First-principles data

| Compound | System | Functional | Remark | Result |
|---|---|---|---|---|
| amorphous SiO2 with 4.1 OH per nm², carrying the product of O-H* + Mo(PhEt)2 → O-Mo(PhEt)(PhEt·H)* | reaction Mo(PhEt)(PhEt·H)* + H2 → MoH(PhEt)* + PhEt·H2, 1.45 nm² surface unit cell, gas-phase pressure of 10 Pa | transition-state theory on rev-vdW-DF2//r2SCAN+rVV10 | not checked against measurements; one patch of a glass that a learned potential made; the precursor's own reaction is doubtful; the slab has a lower form; with estimated vibrations | E$_{a}$,des of the gaseous product at 250 °C (Arrhenius) 1.20 eV; 250 °C desorption rate constant of the gaseous product, as log10(k/s⁻¹) 6.9 |
| bare Cu(111) | reaction [C6H6N]* + HfCp2Cl2 → Cl* + [C6H6N]Hf(C5H5)2Cl (HfCp2Cl2 = dichlorobis(cyclopentadienyl)hafnium) at a full inhibitor layer of aniline (bound by aniline → C6H6N* + ½ H2; 5.4 per nm²), 1.48 nm² cell, gas at 10 Pa | transition-state theory on r2SCAN+rVV10 | not checked against measurements; a surface atom is drawn up, over an unknown barrier; with estimated vibrations | E$_{a}$,des of the gaseous product at 250 °C (Arrhenius) 1.14 eV; log10 A (s⁻¹) for desorption of the gaseous product at 250 °C 18.7; 250 °C desorption rate constant of the gaseous product, as log10(k/s⁻¹) 7.7 |
| OH-terminated amorphous Al$_{2}$O$_{3}$ (7.2 OH nm⁻²) | reaction O-H* + HfCpCl3 → O-Hf(C5H5)Cl2* + HCl (HfCpCl3 = trichloro(cyclopentadienyl)hafnium), 1.11 nm² surface unit cell, gas-phase pressure of 10 Pa | transition-state theory on rev-vdW-DF2//r2SCAN+rVV10 | not checked against measurements; one patch of a glass that a learned potential made; other bonds change too; the slab has a lower form; with estimated vibrations | E$_{a}$,des of the gaseous product at 250 °C (Arrhenius) 0.45 eV; 250 °C desorption rate constant of the gaseous product, as log10(k/s⁻¹) 10.9 |
| OH-terminated amorphous HfO$_{2}$ (6.7 OH nm⁻²) | reaction O-H* + GaMe3 → O-GaMe2* + CH4 (GaMe3 = trimethylgallium), 1.19 nm² surface unit cell, gas-phase pressure of 10 Pa | transition-state theory on optB88-vdW//r2SCAN+rVV10 | not checked against measurements; one patch of a glass that a learned potential made | E$_{a}$,des of the gaseous product at 250 °C (Arrhenius) 0.15 eV; 250 °C desorption rate constant of the gaseous product, as log10(k/s⁻¹) 11.2 |
| amorphous Si3N4 with 4.3 NH2 and 4.3 NH per nm² | reaction NH2* + OctPO3H2 → C8H18O3P* + NH3 (OctPO3H2 = octylphosphonic acid), 2.33 nm² cell, gas at 10 Pa | transition-state theory on r2SCAN+rVV10 | not checked against measurements; its edge-sharing tetrahedra may be unusually reactive; one patch of a glass that a learned potential made; other bonds change too; the slab has a lower form; with estimated vibrations | E$_{a}$,des of the gaseous product at 250 °C (Arrhenius) 0.82 eV; log10 A (s⁻¹) for desorption of the gaseous product at 250 °C 16.3; 250 °C desorption rate constant of the gaseous product, as log10(k/s⁻¹) 8.4 |
| amorphous MoO$_{3}$ with 4.1 × 10¹⁴ OH/cm² (model of Mo native oxide) | reaction O-H* + HfCpCl3 → O-Hf(C5H5)Cl2* + HCl (HfCpCl3 = trichloro(cyclopentadienyl)hafnium), 1.46 nm² surface unit cell, gas-phase pressure of 10 Pa | transition-state theory on r2SCAN+rVV10 | not checked against measurements; one patch of a glass that a learned potential made | E$_{a}$,des of the gaseous product at 250 °C (Arrhenius) 0.56 eV; log10 A (s⁻¹) for desorption of the gaseous product at 250 °C 16.0; 250 °C desorption rate constant of the gaseous product, as log10(k/s⁻¹) 10.6 |
| bare Ru(0001) | reaction [C4H9S]* + AlMe3 → Me* + [C4H9S]AlMe2 (AlMe3 = trimethylaluminium) at a full inhibitor layer of butanethiol (bound by BuSH → C4H9S* + ½ H2; 5.7 per nm²), 1.57 nm² cell, gas at 10 Pa | transition-state theory on rev-vdW-DF2//r2SCAN+rVV10 | not checked against measurements; with estimated vibrations | E$_{a}$,des of the gaseous product at 250 °C (Arrhenius) 0.76 eV; 250 °C desorption rate constant of the gaseous product, as log10(k/s⁻¹) 13.0 |
| OH-terminated amorphous Ta$_{2}$O$_{5}$ (4.7 OH nm⁻²) | reaction O-H* + Ru(EtCp)2 → O-Ru(EtCp)* + EtCpH (Ru(EtCp)2 = bis(ethylcyclopentadienyl)ruthenium) at a full inhibitor layer of bis(dimethylamino)dimethylsilane (bound by SiMe2(NMe2)2 + H* → SiC4H12N* + C2H7N; 3.1 per nm²), less one molecule per cell,, 1.27 nm² surface unit cell, gas-phase pressure of 10 Pa | transition-state theory on optB88-vdW//r2SCAN+rVV10 | not checked against measurements; one patch of a glass that a learned potential made; the slab has a lower form; with estimated vibrations | E$_{a}$,des of the gaseous product at 250 °C (Arrhenius) 1.35 eV; 250 °C desorption rate constant of the gaseous product, as log10(k/s⁻¹) 6.6 |